Relaxed structures from a DFT study of interstitial H near the interface of SiO2 on the polar faces of Al0.25Ga0.75N

They can include metastable forms and reference structures, such as a clean host or a free molecule. Learned potentials proposed many of the starting structures, and made any amorphous part.

A periodic cell (Al20Ga59H7N75O73Si33, charge -1), relaxed in r2SCAN:
267
Lattice="11.4786 0 0 -0.4415 11.4701 0 0.8757 -0.6175 24.9292" pbc="T T T"
N 2.303 8.849 0.443
N 8.508 7.179 0.491
N 4.64 11.07 0.572
N 9.419 4.161 0.67
N 6.253 4.901 0.728
N 3.307 5.725 0.71
N 0.172 6.451 0.697
N 5.434 7.944 0.677
N 7.243 1.913 0.847
N 1.05 3.402 0.832
N 10.77 9.575 0.839
N 7.806 10.339 0.835
N 1.898 0.428 0.85
N 10.394 1.139 0.914
N 4.15 2.704 0.925
Ga 8.045 5.409 1.248
Ga 10.311 7.723 1.229
Ga 4.107 9.311 1.211
Ga 6.81 0.096 1.341
Ga 3.762 0.858 1.298
Ga 11.171 4.705 1.332
Ga 1.932 7.039 1.265
Ga 7.236 8.529 1.299
Al 1.065 10.082 1.284
Al 0.613 1.668 1.45
Ga 9.032 2.398 1.395
Ga 2.804 3.98 1.415
Al 5.034 6.183 1.366
Al 9.504 10.866 1.436
Ga 5.926 3.178 1.483
N 8.063 5.467 3.228
N 1.997 7.034 3.243
N 10.304 7.742 3.202
N 7.185 8.506 3.241
N 4.128 9.248 3.205
N 1.127 10.006 3.193
N 6.799 0.108 3.285
N 3.751 0.875 3.265
N 0.654 1.665 3.309
N 9.003 2.421 3.333
N 2.834 4.014 3.341
N 11.201 4.707 3.272
N 5.03 6.238 3.262
N 9.472 10.815 3.303
N 5.935 3.224 3.39
Ga 1.979 0.351 3.879
Ga 10.355 1.143 3.928
Ga 4.148 2.673 3.936
Ga 1.062 3.454 3.947
Ga 9.424 4.226 3.912
Al 6.346 4.995 3.906
Al 3.285 5.765 3.898
Ga 0.19 6.5 3.87
Ga 8.543 7.246 3.879
Al 5.449 8.012 3.851
Al 2.407 8.782 3.878
Ga 10.81 9.523 3.864
Ga 7.687 10.296 3.911
Ga 4.597 11.045 3.911
Ga 7.237 1.894 3.956
N 1.978 0.37 5.818
N 9.488 4.238 5.849
N 6.361 5.004 5.792
N 3.258 5.777 5.792
N 0.221 6.477 5.837
N 8.564 7.284 5.823
N 5.448 8.065 5.752
N 2.437 8.766 5.798
N 10.814 9.543 5.806
N 10.36 1.139 5.856
N 7.227 1.866 5.883
N 4.148 2.676 5.865
N 1.037 3.47 5.874
N 7.658 10.341 5.86
N 4.629 11.041 5.868
Ga 9.018 2.424 6.447
Al 1.963 7.009 6.418
Al 4.176 9.289 6.445
Ga 9.467 10.809 6.449
Al 6.797 0.117 6.477
Ga 3.737 0.876 6.493
Ga 0.657 1.649 6.482
Ga 5.929 3.214 6.478
Ga 2.826 3.978 6.472
Al 11.226 4.723 6.452
Ga 8.127 5.496 6.48
Ga 5.037 6.284 6.469
Ga 10.345 7.772 6.456
Ga 7.21 8.537 6.487
Ga 1.096 10.064 6.461
N 11.239 4.699 8.332
N 1.971 6.991 8.314
N 4.217 9.273 8.348
N 6.795 0.14 8.36
N 3.72 0.93 8.437
N 0.7 1.608 8.418
N 9.024 2.416 8.356
N 5.91 3.271 8.413
N 2.871 3.936 8.408
N 8.106 5.492 8.41
N 5.085 6.302 8.431
N 10.335 7.805 8.398
N 7.179 8.519 8.445
N 1.115 10.134 8.421
N 9.482 10.801 8.38
Ga 2.428 8.792 8.915
Ga 10.356 1.139 8.975
Ga 7.245 1.946 9.014
Al 4.189 2.703 9.009
Ga 9.461 4.199 8.998
Al 6.372 5.027 9.042
Ga 3.326 5.715 9.027
Ga 0.168 6.492 8.954
Ga 7.692 10.327 9
Al 2.016 0.409 9.078
Ga 1.085 3.421 9.055
Ga 8.567 7.281 9.088
Al 5.461 8.047 9.131
Ga 10.826 9.574 9.077
Ga 4.598 11.083 9.051
N 4.205 2.742 10.849
N 2.409 8.72 10.846
N 10.352 1.157 10.875
N 7.298 1.954 10.932
N 9.475 4.141 10.903
N 6.39 5.118 10.899
N 0.214 6.514 10.883
N 7.728 10.343 10.914
N 2.043 0.425 11.017
N 1.052 3.34 10.998
N 3.262 5.748 11.008
N 8.61 7.306 11.024
N 4.571 11.049 11.008
N 5.387 8.128 11.111
N 10.874 9.613 11.074
Al 1.94 6.982 11.191
Ga 6.813 0.177 11.524
Al 9.044 2.405 11.536
Ga 11.237 4.694 11.525
Ga 9.47 10.868 11.524
Al 0.601 1.566 11.579
Ga 5.957 3.271 11.601
Ga 8.178 5.462 11.583
Ga 1.228 10.088 11.568
Ga 3.865 1.028 11.675
Ga 2.844 3.9 11.665
Ga 5.052 6.256 11.75
Ga 10.385 7.778 11.747
Ga 7.258 8.582 11.654
Al 3.997 9.371 11.652
H 6.1 3.585 13.06
O 2.721 9.707 13.129
O 11.733 0.979 13.195
O 9.328 2.146 13.226
H 2.832 3.799 13.186
O 6.978 -0.001 13.303
O 4.584 1.403 13.33
O 11.279 5.124 13.28
O 8.57 5.238 13.329
H 10.593 7.881 13.264
O 7.533 8.946 13.428
O 5.024 6.136 13.59
O 9.108 11.047 13.735
Si 10.301 1.094 13.949
Si 7.512 10.435 14.027
Si 9.941 5.2 14.162
O 3.142 7.577 14.632
Si 2.995 9.177 14.688
Si 4.932 1.977 14.788
Si 4.133 6.306 14.917
O 6.11 3.138 14.991
O 4.45 9.798 14.97
O 3.069 5.098 15.145
O 9.985 3.974 15.214
O 9.921 6.51 15.154
O 3.521 2.516 15.376
O 10.582 1.461 15.5
O 6.94 10.437 15.556
O 1.015 3.332 15.653
O 5.44 0.801 15.778
Si 2.579 3.722 15.838
O 1.875 9.489 15.828
O 7.611 5.437 15.922
Si 5.374 10.723 15.921
Si 10.955 2.979 16.001
Si 6.938 3.916 16.146
O 5.003 6.531 16.319
Si 8.797 6.557 16.295
O 8.534 8.168 16.584
O 10.883 9.517 16.647
O 8.013 2.904 16.813
Si 0.944 9.301 17.16
O 5.808 4.215 17.277
O 2.756 3.913 17.406
Si 9.428 9.29 17.362
O 4.967 10.286 17.422
O 10.531 3.086 17.574
O 8.605 10.672 17.641
Si 5.514 5.752 17.682
O 9.373 6.068 17.735
O 1.081 7.847 17.925
Si 8.995 2.927 18.107
O 1.393 10.451 18.24
O 6.85 6.259 18.514
O 4.295 5.692 18.738
Si 3.081 4.613 18.787
O 8.908 1.535 18.903
Si 8.35 5.722 18.943
O 9.859 8.848 18.87
Si 4.953 10.9 18.915
Si 8.472 -0.007 18.959
O 4.461 0.761 19.054
O 8.482 4.108 19.116
O 6.895 -0.079 19.17
O 1.785 5.492 19.184
Si 1.354 7.038 19.334
Si 1.679 -0.414 19.749
O 3.466 3.362 19.726
O 2.092 1.146 19.905
O 4.494 9.657 19.864
Si 3.601 1.78 20.004
O 2.56 7.817 20.07
Si 9.939 9.799 20.193
O 11.193 10.811 20.205
O 8.855 6.456 20.291
O 11.522 6.901 20.289
O 8.647 10.745 20.276
Si 3.27 9.092 20.755
O 2.176 10.284 20.816
Si 10.129 7.103 21.059
O 9.98 8.691 21.347
O 4.361 1.829 21.429
O 5.814 -0.28 22.071
O 3.647 8.658 22.279
Si 5.266 1.14 22.553
O 10.084 6.436 22.566
O 6.174 8.634 23.137
O 5.348 4.167 23.227
O 6.46 1.932 23.323
O 11.493 4.279 23.267
O 2.763 4.719 23.328
O 1.539 7.328 23.251
O 10.22 1.914 23.367
O 8.789 4.087 23.367
O 7.409 6.248 23.399
O 1.567 0.894 23.478
O 4.703 6.603 23.528
Ga 6.041 10.369 23.519
O 8.226 -0.561 23.554
O 8.743 8.327 23.589
Si 2.686 8.391 23.57
O 10.361 10.348 23.597
O 4.145 0.655 23.702
Ga 7.026 3.71 23.709
Ga 1.196 5.579 23.673
Si 8.961 6.741 23.69
O 1.992 9.876 23.669
Si 10.223 3.459 23.783
Si 4.215 5.077 23.84
Si 6.164 7.24 23.831
Ga 11.304 0.592 23.866
Si 2.732 -0.044 24.019
Si 8.889 9.862 23.992
H 1.953 2.773 24.736
H 11.591 9.053 24.747
H 8.086 1.263 24.751
H 5.112 2.126 24.84

A periodic cell (Al20Ga59H7N75O73Si33, net moment 1 μB), relaxed in r2SCAN:
267
Lattice="11.4786 0 0 -0.4415 11.4701 0 0.8757 -0.6175 24.9292" pbc="T T T"
N 2.277 8.835 0.424
N 8.473 7.179 0.487
N 4.6 11.053 0.555
N 9.379 4.153 0.656
N 6.223 4.89 0.721
N 3.277 5.714 0.686
N 0.138 6.441 0.67
N 5.406 7.925 0.656
N 1.848 0.406 0.846
N 7.199 1.898 0.842
N 1.011 3.389 0.819
N 10.729 9.555 0.819
N 7.756 10.317 0.814
N 10.35 1.133 0.91
N 4.108 2.694 0.932
Ga 8.009 5.402 1.234
Ga 1.899 7.022 1.236
Ga 10.272 7.704 1.211
Ga 4.074 9.29 1.187
Ga 6.766 0.079 1.321
Ga 3.718 0.842 1.275
Ga 11.131 4.693 1.307
Ga 7.194 8.511 1.289
Al 1.025 10.058 1.258
Al 0.569 1.654 1.437
Ga 8.985 2.389 1.38
Ga 2.761 3.973 1.397
Al 4.998 6.168 1.35
Al 9.46 10.85 1.402
Ga 5.886 3.165 1.475
N 8.003 5.437 3.219
N 1.946 6.997 3.224
N 10.246 7.707 3.187
N 7.128 8.475 3.233
N 4.078 9.213 3.188
N 1.071 9.971 3.173
N 6.742 0.081 3.271
N 3.697 0.846 3.251
N 0.599 1.64 3.299
N 8.939 2.399 3.323
N 2.78 3.989 3.329
N 11.141 4.68 3.253
N 4.979 6.206 3.252
N 9.412 10.786 3.276
N 5.879 3.198 3.386
Ga 1.922 0.319 3.844
Ga 0.138 6.468 3.845
Al 5.392 7.974 3.839
Al 2.353 8.744 3.846
Ga 10.748 9.49 3.827
Ga 10.291 1.118 3.89
Ga 7.174 1.866 3.944
Ga 4.09 2.645 3.917
Ga 1.007 3.434 3.922
Ga 9.364 4.203 3.898
Al 6.288 4.963 3.902
Al 3.235 5.733 3.886
Ga 8.483 7.209 3.861
Ga 7.626 10.266 3.882
Ga 4.54 11.009 3.884
N 5.376 8.004 5.749
N 1.902 0.324 5.789
N 10.276 1.104 5.822
N 9.41 4.205 5.844
N 6.289 4.952 5.8
N 3.201 5.73 5.792
N 0.155 6.43 5.819
N 8.481 7.222 5.812
N 2.37 8.713 5.771
N 10.73 9.492 5.775
N 7.577 10.293 5.839
N 4.557 10.989 5.849
N 7.147 1.826 5.882
N 4.078 2.635 5.855
N 0.969 3.44 5.853
Ga 3.667 0.831 6.449
Ga 0.577 1.617 6.416
Ga 8.94 2.392 6.418
Al 11.15 4.68 6.435
Al 1.896 6.957 6.393
Ga 10.262 7.711 6.408
Al 4.103 9.234 6.416
Ga 1.021 10.005 6.395
Ga 9.385 10.772 6.389
Al 6.717 0.071 6.451
Ga 5.848 3.171 6.485
Ga 2.756 3.934 6.461
Ga 8.042 5.442 6.498
Ga 4.974 6.224 6.487
Ga 7.137 8.483 6.455
N 6.701 0.085 8.349
N 0.597 1.576 8.349
N 8.935 2.383 8.336
N 11.147 4.645 8.323
N 1.895 6.925 8.296
N 4.134 9.198 8.326
N 9.378 10.76 8.328
N 3.627 0.865 8.396
N 5.812 3.202 8.447
N 2.791 3.88 8.409
N 10.222 7.719 8.352
N 7.094 8.45 8.421
N 1.015 10.052 8.357
N 7.993 5.415 8.455
N 5.023 6.214 8.482
Al 1.897 0.352 8.944
Ga 10.268 1.103 8.902
Ga 0.086 6.441 8.918
Ga 2.344 8.722 8.872
Ga 10.701 9.492 8.942
Ga 7.598 10.253 8.927
Ga 7.171 1.893 8.978
Al 4.081 2.621 9.015
Ga 1 3.37 9.023
Ga 9.38 4.15 9.016
Ga 3.241 5.657 9.041
Ga 4.485 11.011 9.013
Al 6.281 4.925 9.139
Ga 8.465 7.207 9.082
Al 5.382 7.977 9.119
N 1.839 0.334 10.829
N 10.247 1.116 10.813
N 11.593 6.472 10.839
N 2.296 8.679 10.826
N 7.237 1.87 10.918
N 4.072 2.626 10.875
N 9.4 4.085 10.94
N 10.698 9.509 10.934
N 7.634 10.259 10.867
N 0.966 3.28 10.974
N 3.17 5.705 11.033
N 8.481 7.218 11.032
N 4.474 10.95 10.982
N 6.295 4.906 11.11
N 5.322 8.027 11.088
Al 1.833 6.935 11.213
Ga 1.016 10.022 11.244
Ga 6.713 0.063 11.335
Ga 9.386 10.821 11.344
Al 0.506 1.5 11.5
Al 8.984 2.339 11.538
Ga 11.18 4.652 11.515
Ga 5.82 3.047 11.588
Ga 3.613 0.865 11.702
Ga 2.735 3.838 11.679
Ga 8.138 5.388 11.698
Ga 10.273 7.705 11.7
Ga 7.161 8.514 11.65
Al 3.926 9.248 11.671
Ga 4.951 6.197 11.815
O 11.661 0.888 13.103
O 6.975 0.032 13.208
O 9.279 2.1 13.239
O 5.633 2.161 13.246
H 2.752 3.848 13.203
O 11.428 5.188 13.233
H 10.48 7.901 13.206
O 3.03 9.257 13.215
O 8.75 5.349 13.409
O 7.379 9.025 13.412
H 6.579 0.924 13.47
O 5.011 6.214 13.656
O 9.048 11.06 13.893
Si 10.304 1.081 13.961
Si 7.513 10.456 14.09
Si 10.152 5.297 14.205
Si 5.41 2.527 14.807
Si 3.214 9.308 14.832
O 6.491 3.711 15.036
O 4.257 10.529 15.008
O 3.876 2.889 15.121
Si 4.381 6.419 15.13
O 10.266 4.043 15.22
O 10.23 6.597 15.214
O 3.104 5.397 15.293
O 3.824 7.916 15.312
O 10.762 1.523 15.448
O 6.868 10.576 15.557
O 5.849 1.268 15.731
O 1.299 3.344 15.678
Si 2.818 3.893 15.83
O 1.906 9.536 15.784
Si 5.826 -0.33 15.972
Si 11.215 3.005 15.985
O 7.996 5.593 16.109
Si 7.35 4.107 16.331
O 5.38 6.311 16.432
Si 9.15 6.723 16.396
O 8.748 8.308 16.56
O 10.984 9.746 16.71
O 8.376 2.957 16.813
Si 1.047 9.446 17.163
O 3.176 3.886 17.39
Si 9.547 9.448 17.412
O 5.002 10.695 17.456
O 10.852 3.07 17.577
O 6.282 4.182 17.557
O 8.645 10.775 17.694
Si 5.828 5.702 17.881
O 9.708 6.309 17.863
O 1.126 8.004 17.949
Si 9.323 2.965 18.144
O 1.555 10.594 18.22
O 7.136 6.324 18.664
Si 3.261 4.685 18.775
O 1.96 5.627 18.935
O 4.554 5.669 18.863
O 9.937 8.935 18.902
Si 5.493 -0.347 19.015
O 9.136 1.606 18.982
Si 8.667 5.824 19.016
Si 8.592 0.093 19.052
O 8.865 4.209 19.093
O 4.574 0.978 19.197
O 7.013 0.095 19.27
Si 1.5 7.135 19.288
Si 1.772 -0.318 19.739
O 3.427 3.498 19.842
O 2.145 1.241 19.943
O 4.584 9.806 19.856
O 2.738 7.893 19.997
Si 3.616 1.925 20.117
Si 10.06 9.861 20.233
O 11.277 10.91 20.155
O 11.749 6.912 20.347
O 8.746 10.781 20.347
O 9.098 6.504 20.405
Si 3.368 9.183 20.736
O 2.24 10.342 20.802
Si 10.373 7.16 21.15
O 10.235 8.757 21.38
O 4.31 1.951 21.57
O 5.789 -0.222 22.067
O 3.68 8.721 22.27
Si 5.238 1.175 22.613
O 10.238 6.501 22.665
O 6.177 8.634 23.123
O 5.356 4.195 23.198
O 1.583 7.301 23.194
O 8.784 4.114 23.341
O 11.5 4.232 23.261
O 2.752 4.706 23.306
O 6.438 1.942 23.394
O 10.169 1.906 23.357
O 7.427 6.26 23.371
O 8.188 -0.559 23.54
O 1.538 0.882 23.47
O 4.69 6.61 23.504
O 8.747 8.335 23.523
Si 2.695 8.389 23.537
Ga 6.004 10.368 23.496
Ga 1.178 5.567 23.643
O 10.326 10.36 23.613
O 4.124 0.62 23.737
Ga 7.022 3.731 23.707
Si 8.982 6.755 23.676
O 1.96 9.855 23.654
Si 10.201 3.453 23.767
Si 4.202 5.079 23.811
Si 6.162 7.233 23.804
Ga 11.271 0.601 23.859
Si 2.693 -0.065 24.016
Si 8.85 9.861 23.973
H 8.034 1.256 24.746
H 1.914 2.758 24.722
H 11.553 9.029 24.727
H 5.088 2.13 24.85

A periodic cell (Al20Ga59H7N75O73Si33, net moment 1 μB), relaxed in r2SCAN:
267
Lattice="11.4786 0 0 -0.4415 11.4701 0 0.8757 -0.6175 24.9292" pbc="T T T"
N 2.277 8.836 0.423
N 8.473 7.181 0.487
N 4.598 11.054 0.557
N 9.378 4.154 0.657
N 6.223 4.891 0.721
N 3.275 5.714 0.689
N 0.136 6.442 0.671
N 5.405 7.925 0.658
N 1.849 0.408 0.843
N 7.198 1.899 0.842
N 1.01 3.39 0.82
N 10.73 9.557 0.817
N 7.756 10.316 0.812
N 10.349 1.134 0.909
N 4.107 2.695 0.933
Ga 8.008 5.403 1.235
Ga 1.897 7.023 1.237
Ga 10.271 7.707 1.211
Ga 4.072 9.29 1.188
Ga 6.765 0.08 1.321
Ga 3.717 0.843 1.278
Ga 11.13 4.695 1.309
Ga 7.193 8.511 1.29
Al 1.025 10.06 1.258
Al 0.569 1.655 1.436
Ga 8.983 2.39 1.38
Ga 2.76 3.974 1.399
Al 4.997 6.168 1.351
Al 9.459 10.851 1.401
Ga 5.885 3.166 1.475
N 8.002 5.439 3.22
N 1.944 7 3.225
N 10.245 7.71 3.186
N 7.126 8.476 3.233
N 4.076 9.215 3.189
N 1.07 9.974 3.172
N 6.74 0.083 3.271
N 3.695 0.848 3.253
N 0.597 1.642 3.298
N 8.937 2.401 3.322
N 2.777 3.991 3.331
N 11.139 4.682 3.255
N 4.976 6.207 3.253
N 9.411 10.788 3.275
N 5.877 3.2 3.386
Ga 1.919 0.321 3.847
Ga 0.135 6.471 3.846
Al 5.39 7.977 3.839
Al 2.351 8.747 3.848
Ga 10.747 9.493 3.827
Ga 10.289 1.12 3.889
Ga 7.173 1.868 3.944
Ga 4.089 2.647 3.918
Ga 1.004 3.435 3.923
Ga 9.362 4.204 3.898
Al 6.286 4.965 3.903
Al 3.232 5.736 3.887
Ga 8.481 7.212 3.862
Ga 7.625 10.268 3.881
Ga 4.538 11.012 3.884
N 5.374 8.008 5.749
N 1.898 0.327 5.793
N 10.273 1.107 5.82
N 9.407 4.207 5.845
N 6.286 4.955 5.801
N 3.197 5.734 5.793
N 0.151 6.436 5.82
N 8.48 7.227 5.812
N 2.366 8.717 5.772
N 10.727 9.496 5.774
N 7.575 10.296 5.836
N 4.554 10.992 5.849
N 7.145 1.83 5.883
N 4.076 2.639 5.856
N 0.966 3.442 5.854
Ga 3.664 0.833 6.449
Ga 0.571 1.62 6.42
Ga 8.939 2.393 6.422
Al 11.147 4.685 6.433
Al 1.892 6.962 6.395
Ga 10.26 7.718 6.413
Al 4.1 9.238 6.416
Ga 1.015 10.008 6.4
Ga 9.383 10.775 6.389
Al 6.716 0.074 6.45
Ga 5.846 3.173 6.485
Ga 2.754 3.938 6.46
Ga 8.04 5.447 6.495
Ga 4.971 6.229 6.485
Ga 7.135 8.488 6.456
N 6.701 0.087 8.345
N 8.933 2.384 8.341
N 11.143 4.653 8.321
N 1.891 6.931 8.299
N 4.129 9.202 8.324
N 9.375 10.765 8.322
N 3.623 0.87 8.397
N 0.589 1.579 8.354
N 2.788 3.884 8.409
N 10.219 7.729 8.358
N 7.09 8.456 8.42
N 1.006 10.055 8.364
N 5.809 3.206 8.451
N 7.99 5.421 8.451
N 5.019 6.219 8.479
Al 1.891 0.355 8.94
Ga 10.26 1.096 8.919
Ga 0.081 6.448 8.92
Ga 2.34 8.729 8.876
Ga 7.601 10.259 8.936
Ga 7.169 1.89 8.976
Al 4.076 2.625 9.012
Ga 0.994 3.376 9.017
Ga 9.376 4.156 9.01
Ga 3.237 5.663 9.039
Ga 10.687 9.505 8.963
Ga 4.487 11.015 9.01
Al 6.28 4.935 9.129
Ga 8.461 7.214 9.081
Al 5.379 7.984 9.117
N 1.834 0.339 10.825
N 10.238 1.113 10.827
N 11.588 6.479 10.842
N 2.291 8.685 10.833
N 7.228 1.874 10.921
N 4.071 2.629 10.882
N 9.396 4.096 10.932
N 7.639 10.259 10.861
N 0.964 3.291 10.965
N 3.166 5.709 11.032
N 8.477 7.22 11.03
N 10.684 9.526 10.955
N 4.468 10.953 10.971
N 6.293 4.916 11.106
N 5.316 8.029 11.085
Al 1.828 6.941 11.21
Ga 1.005 10.026 11.244
Ga 6.716 0.047 11.366
Al 0.501 1.514 11.486
Al 8.98 2.352 11.529
Ga 5.824 3.062 11.527
Ga 11.174 4.658 11.512
Ga 9.367 10.83 11.451
Ga 7.158 8.521 11.647
Ga 3.599 0.851 11.683
Ga 2.726 3.847 11.676
Ga 8.141 5.397 11.697
Ga 10.267 7.715 11.702
Al 3.926 9.257 11.67
Ga 4.945 6.207 11.811
O 11.686 0.944 13.105
O 6.927 0.077 13.198
O 9.292 2.165 13.233
H 2.749 3.848 13.201
O 11.424 5.177 13.234
H 10.47 7.892 13.211
O 3.048 9.279 13.223
H 6.278 1.283 13.32
O 5.654 2.146 13.29
O 8.745 5.347 13.412
O 7.379 9.03 13.403
O 5.005 6.196 13.653
O 9.045 11.086 13.714
Si 10.305 1.117 13.923
Si 7.462 10.512 13.997
Si 10.149 5.293 14.206
Si 3.231 9.315 14.839
Si 5.413 2.527 14.89
O 4.288 10.52 15.037
O 3.876 2.902 15.107
O 6.5 3.705 15.051
Si 4.375 6.413 15.126
O 10.264 4.046 15.232
O 10.231 6.595 15.213
O 3.088 5.399 15.285
O 3.825 7.911 15.308
O 10.73 1.513 15.435
O 6.928 10.617 15.52
O 1.292 3.322 15.669
O 5.836 1.27 15.796
Si 2.801 3.897 15.822
O 1.916 9.539 15.785
Si 5.882 -0.342 15.973
Si 11.204 2.99 15.98
O 8.002 5.595 16.116
Si 7.366 4.11 16.346
O 5.376 6.296 16.425
Si 9.158 6.726 16.401
O 8.753 8.307 16.574
O 10.987 9.747 16.714
O 8.383 2.953 16.826
Si 1.052 9.443 17.161
O 3.174 3.887 17.378
Si 9.551 9.45 17.421
O 5.094 10.661 17.462
O 10.858 3.049 17.576
O 6.287 4.179 17.562
O 8.645 10.773 17.715
Si 5.831 5.702 17.879
O 9.717 6.305 17.865
O 1.129 7.997 17.944
Si 9.332 2.959 18.155
O 1.565 10.586 18.219
O 7.14 6.321 18.662
Si 3.266 4.68 18.768
O 1.965 5.62 18.934
O 4.555 5.669 18.857
O 9.951 8.936 18.909
Si 5.521 -0.364 19.017
O 9.146 1.606 19
Si 8.673 5.824 19.018
Si 8.603 0.091 19.077
O 8.876 4.209 19.098
O 4.581 0.953 19.171
O 7.026 0.101 19.317
Si 1.503 7.129 19.285
Si 1.787 -0.322 19.737
O 3.448 3.485 19.821
O 2.16 1.237 19.933
O 4.599 9.79 19.854
O 2.739 7.89 19.992
Si 3.636 1.911 20.096
Si 10.079 9.858 20.242
O 11.294 10.907 20.16
O 11.752 6.901 20.343
O 9.1 6.508 20.407
O 8.767 10.779 20.367
Si 3.379 9.175 20.734
O 2.26 10.343 20.8
Si 10.38 7.155 21.152
O 10.256 8.752 21.385
O 4.337 1.943 21.545
O 5.783 -0.234 22.074
O 3.683 8.709 22.268
Si 5.245 1.172 22.609
O 10.24 6.496 22.666
O 6.179 8.632 23.126
O 5.351 4.185 23.206
O 1.579 7.305 23.195
O 8.783 4.115 23.342
O 11.501 4.23 23.263
O 2.75 4.709 23.306
O 6.447 1.938 23.388
O 10.167 1.907 23.358
O 7.428 6.259 23.372
O 8.188 -0.56 23.541
O 1.535 0.883 23.468
O 4.693 6.605 23.504
O 8.751 8.335 23.519
Si 2.695 8.39 23.535
Ga 6.004 10.364 23.502
Ga 1.177 5.569 23.645
O 1.969 9.86 23.647
O 10.325 10.361 23.612
O 4.12 0.638 23.731
Ga 7.022 3.727 23.708
Si 8.983 6.754 23.676
Si 10.201 3.454 23.768
Si 4.201 5.076 23.813
Si 6.163 7.23 23.806
Ga 11.269 0.602 23.859
Si 2.695 -0.059 24.012
Si 8.849 9.86 23.972
H 8.032 1.256 24.746
H 1.913 2.761 24.723
H 11.553 9.03 24.725
H 5.082 2.13 24.85
